Calculated properties

Task: estimate the r2SCAN+rVV10 result for calcium-doped cubic rocksalt Al0.75Sc0.25N (18.8% of cation sites) with a compensating nitrogen deficiency of 6.25% of the N sites (fully relaxed Al27Sc12Ca9N45 supercell, one special quasi-random structure).
Answer: effective coordination number of N 4.2 and mean bond length of N 2.041 Å

Q: What does r2SCAN+rVV10 give for magnesium and titanium co-doped AlN, hexagonal BN-like polymorph with planarity enforced, 16.7% and 16.7% of cation sites respectively (fully relaxed Al32Mg8Ti8N48 supercell, one special quasi-random structure)?
A: The effective coordination number of N is 4.6 and the mean bond length of N is 1.977 Å.